First-principles data

V_O with 2 added H near the a-HfO$_2$/a-SiO$_2$ interface, 0.8 Å into the a-SiO$_2$ from interface 1; TASK (remark: one site in one model; the same calculation in HSE06 missed its lab check); Fermi level above the amorphous HfO$_2$ VBM at which charge states +2 and 0 have equal formation energy 2.32 eV